First-principles data

- rutile SnO2 [P42/mnm], Pt migration by the interstitial mechanism, path: the lowest for long-range travel along one line, charge +2: DFT (r2SCAN) (remark: not checked against measurements) migration barrier at a hydrostatic volumetric strain of -1.5% 1.088 eV, migration barrier at a hydrostatic volumetric strain of +1.5% 1.101 eV, diffusion barrier at -2% equibiaxial strain in the (001) plane 1.134 eV, diffusion barrier at +2% equibiaxial strain in the (001) plane 1.044 eV, migration energy at -1% strain under uniaxial stress along [100], most favorable orientation 1.127 eV, migration energy at +1% strain under uniaxial stress along [100], most favorable orientation 1.120 eV
- rhombohedral LaAlO3 [R-3c], Ar migration by the interstitial mechanism, path: the lowest for long-range travel, charge 0: DFT (r2SCAN) (remark: rough, as the host's stress is far from linear; a rival form or path lies close; not checked against measurements) migration barrier at a hydrostatic volumetric strain of -1.5% 1.070 eV, migration barrier at a hydrostatic volumetric strain of +1.5% 0.928 eV
- theta-Al2O3, Ni interstitial migration, path: the lowest for long-range travel along one line, charge +2: DFT (r2SCAN) (remark: a rival form or path lies close; the supercell may bias an open shell's anisotropy; not checked against measurements) migration barrier at a hydrostatic volumetric strain of -1.5% 0.616 eV, migration barrier at a hydrostatic volumetric strain of +1.5% 0.575 eV, diffusion barrier at +2% equibiaxial strain in the (001) plane 0.390 eV, activation energy for migration with uniaxial stress along [100] giving -1% strain 0.632 eV, activation energy for migration with uniaxial stress along [100] giving +1% strain 0.569 eV
- zircon-type HfSiO4, Fe interstitial migration, path: the lowest for long-range travel along one line, charge 0: DFT (r2SCAN) (remark: the supercell may bias an open shell's anisotropy; a doubtful electronic state; not checked against measurements) migration barrier at a hydrostatic volumetric strain of -1.5% 0.462 eV, migration barrier at a hydrostatic volumetric strain of +1.5% 0.402 eV, diffusion barrier at +2% equibiaxial strain in the (001) plane 0.336 eV, migration energy at -1% strain under uniaxial stress along [100], most favorable orientation 0.454 eV, migration energy at +1% strain under uniaxial stress along [100], most favorable orientation 0.418 eV
- body-centered cubic Ta, diffusion of Ta-site Nb via Ta vacancies, path: the lowest for long-range travel: DFT-PBEsol (remark: a rival form or path lies close; this method missed its lab check) migration barrier at a hydrostatic volumetric strain of -1.5% 0.732 eV, migration barrier at a hydrostatic volumetric strain of +1.5% 0.712 eV, migration energy at -2% biaxial strain in the (110) plane for the most favorable orientation 0.640 eV, migration energy at +2% biaxial strain in the (110) plane for the most favorable orientation 0.579 eV, migration energy at -1% strain under uniaxial stress along [100], most favorable orientation 0.725 eV, migration energy at +1% strain under uniaxial stress along [100], most favorable orientation 0.720 eV
- cubic BAs [F-43m], Si migration by the interstitial mechanism, path: the lowest for long-range travel, charge 0: DFT (r2SCAN) (remark: a rival form or path lies close; not checked against measurements) migration barrier at a hydrostatic volumetric strain of -1.5% 1.881 eV, migration barrier at a hydrostatic volumetric strain of +1.5% 1.942 eV, migration energy at -2% biaxial strain in the (001) plane for the most favorable orientation 2.035 eV, migration energy at -1% strain under uniaxial stress along [110], most favorable orientation 1.939 eV, migration energy at +1% strain under uniaxial stress along [110], most favorable orientation 1.882 eV
- diamond (C), As interstitial migration, path: the lowest for long-range travel, charge -1: DFT (r2SCAN) (remark: a change of spin could lower the barrier; a rival form or path lies close; this method missed its lab check) migration barrier at a hydrostatic volumetric strain of -1.5% 8.161 eV, migration barrier at a hydrostatic volumetric strain of +1.5% 7.990 eV, migration energy at -2% biaxial strain in the (001) plane for the most favorable orientation 8.017 eV, migration energy at +2% biaxial strain in the (001) plane for the most favorable orientation 7.553 eV, migration energy at -1% strain under uniaxial stress along [110], most favorable orientation 8.063 eV, migration energy at +1% strain under uniaxial stress along [110], most favorable orientation 7.863 eV
- BN [F-43m], Cr migration by the interstitial mechanism, path: the lowest for long-range travel, charge 0: DFT (r2SCAN) (remark: a rival form or path lies close; a doubtful electronic state; not checked against measurements) migration barrier at a hydrostatic volumetric strain of -1.5% 4.333 eV, migration barrier at a hydrostatic volumetric strain of +1.5% 4.138 eV, migration energy at -2% biaxial strain in the (001) plane for the most favorable orientation 4.209 eV, migration energy at +2% biaxial strain in the (001) plane for the most favorable orientation 3.658 eV, migration energy at -1% strain under uniaxial stress along [110], most favorable orientation 4.118 eV, migration energy at +1% strain under uniaxial stress along [110], most favorable orientation 4.111 eV
- C-type Y2O3, Fe interstitial migration, path: the lowest for long-range travel, charge 0: DFT (r2SCAN) (remark: a rival form or path lies close; the supercell may bias an open shell's anisotropy; not checked against measurements) migration barrier at a hydrostatic volumetric strain of -1.5% 0.940 eV, migration barrier at a hydrostatic volumetric strain of +1.5% 0.877 eV, migration energy at -2% biaxial strain in the (001) plane for the most favorable orientation 0.849 eV, migration energy at +2% biaxial strain in the (001) plane for the most favorable orientation 0.777 eV, migration energy at -1% strain under uniaxial stress along [110], most favorable orientation 0.871 eV, migration energy at +1% strain under uniaxial stress along [110], most favorable orientation 0.863 eV